Computed values

Task: estimate the ωB97M-V/SMD//B3LYP-D4 with no outer waters result for Mn(C2H7NO)(OH)(H2O)3⁺ (aq) (octahedral, sextet, ligand bound by 1 alcohol OH and 1 amine N, protonated at coordinated alcohol O; ligand, in any protonation state: ethanolamine).
Answer: Mn–N(amine) Wiberg bond index 0.17, Wiberg bond order from Mn to the ligand's alcohol OH 0.12, Mn–OH Wiberg bond index 0.33, smallest Mn–O(water) Wiberg bond index (WBI) 0.12 and largest Wiberg index between manganese and any aqua ligand 0.13